* ZrNbSn [I4/mmm]: DFT-PBEsol density of states within about 0.2 eV of the Fermi level 0.562 states/eV per atom, shear modulus (Hill average) 44.85 GPa, Young's modulus (Hill average) 121.2 GPa, elastic constant C11 160.9 GPa, elastic constant C12 141.2 GPa, elastic constant C13 95.52 GPa
* Ti3V2N4 [C2/m], (001) surface, 12.4 Å film: DFT-r2SCAN surface energy 2.67 J/m²